First-principles data

At the HSE06 level, the (10-10) surface plane of ordered Ba0.5Sr0.5 [P-3m1] (14.7 Å thin film) shows a computed band gap of 0.00 eV.

At the r2SCAN level, a (10-10)-oriented slab of Sr-Mg-Ag-Ga compound SrMgAg2Ga2 (around 12 angstroms thick, outermost silver swapped out for zinc) shows a computed band gap of 0.00 eV.